## (312) GaZn2Mg9Se12 surface in Cm, No. 8
r²SCAN results
surface energy σ: 0.5 J/m2

## PtReN2 in P63/mmc, (21-30) surface
PBEsol results
surface energy σ: 2.8 J/m2

## (01-1) Bi29In31O surface in P1, No. 1
r²SCAN+rVV10 results
surface energy σ: 0.4 J/m2

## (131) Ti2MgO4 surface in Cmcm, No. 63
PBEsol results
surface energy σ: 1.4 J/m2

## (110) beta-CdP2 surface in P4_32_12, No. 96
r²SCAN results
surface energy σ: 0.7 J/m2

## (30-31) NiLaLi surface in P-62m, No. 189, NSP calculation
r²SCAN results
surface energy σ: 0.7 J/m2

## W2Tc3 in P42/mnm, (001) surface
r²SCAN results
surface energy σ: 3.1 J/m2

## Ba13Au14Bi14 in P-3m1, (0001) surface
r²SCAN results
surface energy σ: 0.3 J/m2

## (30-31) Pt2Fe3La surface in P6/mmm, No. 191
r²SCAN results
surface energy σ: 1.5 J/m2

## (100) SnZn2GeN4 surface in Pc, No. 7
r²SCAN+rVV10 results
surface energy σ: 1.9 J/m2

## (10-10) ZrMgS2 surface in P6_3/mmc, No. 194
r²SCAN results
surface energy σ: 1.3 J/m2

## (010) Al2Ni8Si surface in Cmmm, No. 65
r²SCAN results
surface energy σ: 1.9 J/m2

## (10-11) Ga2Sc2MgO7 surface in P6_3mc, No. 186
r²SCAN results
surface energy σ: 1.4 J/m2

## (321) body-centered cubic Au surface
r²SCAN results
surface energy σ: 0.9 J/m2
measured: Au (fcc, Fm-3m): mean surface energy 1.4 J/m²

## (001) CuAsS2 surface in Pnma, No. 62
r²SCAN+rVV10 results
surface energy σ: 0.3 J/m2

## (110) ZnMgSi2P4 surface in I-4, No. 82
r²SCAN results
surface energy σ: 0.9 J/m2

## (01-11) GaInTeO6 surface in P321, No. 150
r²SCAN results
remark: may be polar
surface energy σ: 1.3 J/m2

## (02-21) Th6MgSr6F30 surface in R-3, No. 148
r²SCAN+rVV10 results
remark: may be polar
surface energy σ: 0.7 J/m2

## (10-12) SrSi4O9 surface in P-6c2, No. 188
r²SCAN results
surface energy σ: 1.3 J/m2

## (111) Mo2N surface in Cmcm, No. 63
r²SCAN results
surface energy σ: 2.9 J/m2

## Mg2Cu3Si in P63/mmc, (11-23) surface
r²SCAN results
surface energy σ: 1.4 J/m2

## (01-11) GeSi3 surface in P-3m1, No. 164
r²SCAN results
surface energy σ: 1.3 J/m2

## LiCaLaWO6 in P21, (001) surface
r²SCAN results
surface energy σ: 0.8 J/m2

## Ba3Ca3Au2Si in P-62m, (10-10) surface
r²SCAN results
surface energy σ: 0.4 J/m2

## (0001) Zn3Ni surface in P6_3/mmc, No. 194, NSP calculation
r²SCAN results
surface energy σ: 1.2 J/m2

## (211) Al3Zn surface in Pm-3m, No. 221
r²SCAN results
surface energy σ: 1.0 J/m2

## (010) Hf8ZnCd3Ca4O24 surface in Pm, No. 6
r²SCAN results
surface energy σ: 1.3 J/m2

## (01-12) Mn2CaP2 surface in P-3m1, No. 164
r²SCAN results
surface energy σ: 1.2 J/m2

## (320) BeCdS2 surface in Pna2_1, No. 33
r²SCAN results
surface energy σ: 0.5 J/m2

## (0001) Zr19O4N17 surface in P3m1, No. 156
PBEsol results
surface energy σ: 0.0 J/m2

## (001) Co4Lu5Ge10 surface in P4/mbm, No. 127, NSP calculation
r²SCAN results
surface energy σ: 1.5 J/m2

## (001) Ti28ZnN35 surface in I4/m, No. 87
r²SCAN results
surface energy σ: 1.2 J/m2